Calculations on MoO₈PSi₇Sr₂₃ (Pm, #6) with r2SCAN+rVV10 yield an E_form of -1.46 eV atom⁻¹. With DFT (r2SCAN), we obtain for cesium strontium bromide (Pnma, #62) an E_form of -2.29 eV atom⁻¹. With r2SCAN+rVV10, we obtain for GeSb2S4 (R-3m) an E_form of -0.23 eV atom⁻¹. Calculations on AlGePt₁₄ (P4/mmm, #123) with DFT (r2SCAN) yield an E_form of -0.24 eV atom⁻¹. With DFT (r2SCAN), we obtain for NiY (Cmcm, #63) an E_form of -0.37 eV atom⁻¹. With DFT (r2SCAN), we obtain for tribarium tungstate (Cc, #9) an E_form of -2.94 eV atom⁻¹. Calculations on NiPd₂Tc₃ (P6₃/mmc, #194) with DFT (r2SCAN) yield an E_form of -0.01 eV atom⁻¹. With DFT (r2SCAN), we obtain for Al₂OsPtY₂ (Pmc2₁, #26) an E_form of -0.86 eV atom⁻¹. Calculations on Fe₁₀O₁₁ (C2, #5) with r2SCAN+U+rVV10 yield an E_form of -1.48 eV atom⁻¹. With r2SCAN+rVV10, we obtain for Ruddlesden-Popper bilayer calcium ruthenate an E_form of -2.31 eV atom⁻¹. With DFT (r2SCAN), we obtain for BeMg₂Te₄Zn (I4̄2m, #121) an E_form of -0.75 eV atom⁻¹. With DFT (r2SCAN), we obtain for Sr4Pb4FeAl3V4O24 (P-43m) an E_form of -2.54 eV atom⁻¹.